| Formula | Case | Method | Remark | Core-level Al 2p3/2 binding-energy shift (relative to the substrate's own line) [eV] |
|---|---|---|---|---|
| clean α-Al2O3(0001) surface | surface Al atom (bonded to 3 O, and to Cl of the adsorbate; 0.7 Å above the adsorbate-free surface's top heavy atom; one of 2 alike) beside reacted BCl3 (split into BCl2 (on Al and O) and Cl (on Al)), coverage = 0.73/nm2 | PBEsol ΔSCF on r2SCAN+rVV10 geometries | its lab check passed, but had no case like this; other products may be lower | 0.05 |
| clean RuAl(110) | surface Al atom (bonded to 6 Ru and 4 Al, and to Cl of the adsorbate; level with the adsorbate-free surface's top heavy atom) beside reacted SiH2Cl2 (split into ClSi (on Ru), 2 × H (on Ru) and Cl (on Al and Ru)), coverage = 1.00/nm2 | PBEsol ΔSCF on r2SCAN+rVV10 geometries | its lab check passed, but had no case like this; other products may be lower | 0.97 |
| clean NiAl(110) | surface Al atom (bonded to 6 Ni and 4 Al, and to O of the adsorbate; level with the adsorbate-free surface's top heavy atom; one of 2 alike) beside reacted H2O2 (split into 2 × OH (on Al and Ni)), coverage = 1.08/nm2 | RPBE ΔSCF on r2SCAN+rVV10 geometries | its lab check passed, but had no case like this; other products may be lower | 0.46 |